First-principles data

[RPBE on rescaled r²SCAN geometries] Cu (space group Fm-3m), Cl-O pair (Cl on Cu's site and interstitial O), 108-site supercell, 2.57 Å apart, sharing no host neighbours, O beside 5 Cu (remark: not checked against measurements): E_b (positive if bound) = 0.444 eV